In2SeS (space group P3m1), sheet, 4 layers; HSE06@PBE (remark: doubtful); conduction band minimum below the vacuum level 5.00 eV
MgTe2Zn (space group P3m1), P at the Te position (next to 3 Mg and 1 Zn), 1/18 substitution; revPBE+D3(BJ) (remark: doubtful: it includes the strain energy of another functional's geometry); substitutional energy 1.53 eV
Li2NbO6Ta (space group R3), Mo at the Ta position, 1/4 substitution; PBEsol; substitutional energy 3.81 eV
C3Nb2Ta (space group I4/mmm), (001)-oriented surface, t_film = 6.7 Å; LDA (remark: doubtful: it includes the strain energy of another functional's geometry); surface energy per unit area 1.86 J/m2
TiVSi4 (space group P2/c); PBE; atomic volume 13.5 A^3/atom
Li4NaF5 (space group I4/mmm), Zn substituting for Li (site 1 of 2), 1 in 20; LDA (remark: doubtful: a missing or small moment may come from starting with too little spin, or none); total magnetic moment per cell 0.000 μB; largest on-site spin moment 0.000 μB
BeMg2S5Zn2 (space group R3m), Sb at the S position (next to 1 Be and 3 Zn), 1/20 substitution; PBEsol (remark: doubtful: the moment doesn't fit the electron count, so bands are partly filled on this k-mesh); total magnetic moment per cell 0.556 μB; largest on-site spin moment 0.075 μB
AsIn4Sb3 (space group P-43m), neutral missing As atom, 32-atom host supercell, chemical potentials taken from the elemental phases; PBEsol; formation enthalpy 2.55 eV
InGaTe2 (space group R-3m), Zn substituting for In, 1 in 7; optB88-vdW (remark: doubtful: it includes the strain energy of another functional's geometry); substitutional energy 0.20 eV
Hf2NbO8V (space group I-4); r2SCAN; atomic volume 10.7 A^3/atom
Rb2Pb2Sn2O7 (space group P-3); PBEsol; calculated Eg 2.72 eV
SiO2 (space group P213); r²SCAN+rVV10; calculated largest energy gap near the Fermi level 6.253 eV; calculated occupied-unoccupied gap 6.253 eV [measured: SiO2 (amorphous, fused silica): band gap 9.0 eV (298 K)]